DFT results

DFT (r2SCAN) gives orthorhombic chromium vanadate in Cmcm, No. 63 (remark: without scattering by spins) a BTE-calculated LTC along the a axis at 300 K using r2SCAN of 28.37 W/(m·K), a phonon thermal conductivity along b at 300 K from r²SCAN Boltzmann transport calculations of 26.15 W/(m·K), a κph ∥ c (300 K, BTE, r2SCAN) of 27.97 W/(m·K), an isotope-pure κph at T = 300 K, averaged over directions (BTE, r2SCAN) of 27.64 W/(m·K) and a lattice thermal conductivity along the most conductive direction at 300 K (BTE, r2SCAN) of 28.37 W/(m·K).
DFT (r2SCAN) gives K2SiAs2 in Ibam, No. 72 a BTE-calculated LTC along the a axis at 300 K using r2SCAN of 1.12 W/(m·K), a phonon thermal conductivity along b at 300 K from r²SCAN Boltzmann transport calculations of 0.86 W/(m·K), a κph ∥ c (300 K, BTE, r2SCAN) of 2.79 W/(m·K), a mean free path above which phonons carry half of the heat at 300 K (Boltzmann transport, r²SCAN) of 17.0 nm, an isotope-pure κph at T = 300 K, averaged over directions (BTE, r2SCAN) of 1.61 W/(m·K) and a four-phonon contribution to the total scattering rate of heat-carrying phonons at 300 K (BTE, r2SCAN) of 12.0 %.